Computed values

When TiNb6Ge (Amm2) is calculated with DFT-PBEsol, the DOS near E_F (about ±0.2 eV) is 1.052 states/eV per atom.

We ran DFT-PBEsol on MnCo2Ni5 (Cmmm) and found that its a-axis lattice constant is 4.897 Å, its b-axis lattice constant is 7.045 Å, its lattice parameter c is 4.904 Å, its mass per unit volume is 9.152 g/cm^3 and its avg. NN distance r_NN is 2.438 Å.

We ran DFT (r2SCAN) on ZrGaMg2 (I4/mmm) (on the lattice of ZrGaAl2) and found that its avg. NN distance r_NN is 2.765 Å and its average Mg-site bond length (12 nearest neighbors) is 2.924 Å.

When PbSiO4 (F-43m) is calculated with hybrid DFT (HSE06), the ΔE_f is -1.55 eV atom⁻¹.

We ran LAK on Ge6SnSe8 (R-3) (+1.2% shear strain between [1-100] and [0001]) and found that its computed E_g (direct) is 0.718 eV.

We ran DFT (r2SCAN) on TiNbF6 (Fm-3m) and found that its average volume per atom is 16.3 Å^3/atom.

We ran DFT-PBEsol on Sr2Ca2SbBiO (I4mm) and found that its m_h* (harmonic average over directions) is 0.220 m_0.

We ran rVV10 on C6H4N2O4 (P21/c) (remark: doubtful) and found that its m_h* (harmonic average over directions) is 4.003 m_0.